Computed values

## tetragonal Li2BaSnTe4 (100) surface (I-42m)
the study of adsorption in HSE06 (starting from r2SCAN+rVV10's structures) results
remark: at this coverage
adsorption energy E_ads of H at the HSE06 level: 1.08 eV